Simulation summary

We ran DFT (r2SCAN) on URh2Zn2 (I4/mmm) and found that its E_f is -0.43 eV per atom.
When a (211)-oriented GaHf2 surface (I4/mcm, no. 140) is calculated with r²SCAN+rVV10, the E_vac − EF is 4.29 eV.
We ran r²SCAN (on a learned potential's structures, which DFT didn't relax again where its forces were small, with any size correction from that potential's own relaxations) on ZrBaGe3O9 (P-6c2, no. 188) (ion: Cu, by: interstitial, directions: 1) and found that its Cu interstitial migration barrier is 1.09 eV.
When CsCl-type MgLi is calculated with DFT-PBEsol, the volumetric mass density is 1.30 g cm⁻³ and the DOS(EF) is 0.42 per eV per atom.